Computed values

When a free-standing (011) film of 8 cation layers cut from monoclinic (P21/c) Hf0.5Zr0.5O2 (Hf and Zr in alternate planes, with 4 H2O taken up on each face per 38 Å² cell) is calculated with r2SCAN+rVV10 (remark: not checked against measurements), the formation energy relative to monoclinic P21/c bulk and gas-phase H2O at 0 K is -155.7 meV per cation.